Calculated properties

bare (110) face of molybdenum, reaction TaCl5 → TaCl2* + Cl* + Cl* + Cl* (in which further bonds part too), supercell area 1.12 nm², p_gas = 10 Pa; transition-state theory on r2SCAN+rVV10 (remark: this method missed its lab check on sticking probabilities; a higher saddle may lie on the way; an upper limit; no saddle was found); log10 of the reaction probability per impingement at T = 250 °C: 0.0
amorphous Al2O3 with 7.2 OH per nm², reaction [C2H5O]* + MoCl5 → Cl* + [C2H5O]MoCl4 at a full inhibitor layer of ethanol (bound by EtOH + OH* → C2H5O* + H2O; 5.4 per nm²), less one molecule per cell,, 1.11 nm² cell, gas at 10 Pa; transition-state theory on HSE06-D3(BJ)//r2SCAN+rVV10 (remark: not checked against measurements; no saddle was found; one patch of a glass that a learned potential made; the products lie above the transition state; the slab has a lower form; with estimated vibrations); log10 of the reaction probability per impingement at T = 400 °C: -0.5
a-Si3N4 with 4.3 NH2/nm² and 4.3 NH/nm², reaction N-H* + Hf(OiPr)4 → N-Hf(OiPr)3* + iPrOH (Hf(OiPr)4 = tetraisopropoxohafnium) at a full inhibitor layer of acetylacetone (enol) (bound by Hacac + NH2* → C5H7O2* + NH3; 3.4 per nm²), less one molecule per cell,, supercell area 1.16 nm², p_gas = 10 Pa; transition-state theory on optB88-vdW//r2SCAN+rVV10 (remark: not checked against measurements; from a constrained structure, not a true saddle; its edge-sharing tetrahedra may be unusually reactive; one patch of a glass that a learned potential made; the slab has a lower form; with estimated vibrations); log10 of the reaction probability per impingement at T = 250 °C: -21.6
vapor-phase ligand metathesis of MoCl5 with SiH2Cl2 giving MoHCl4 and SiHCl3; transition-state theory with Eckart tunneling on ωB97M-V//ωB97X-D3(BJ) (ωB97X-V for some structures) (remark: not checked against measurements); base-10 logarithm of the high-pressure-limit probability of reaction per collision at 100 °C: -12.5; base-10 logarithm of the high-pressure-limit probability of reaction per collision at 200 °C: -11.2; base-10 logarithm of the high-pressure-limit probability of reaction per collision at 300 °C: -10.3; base-10 logarithm of the high-pressure-limit probability of reaction per collision at 400 °C: -9.6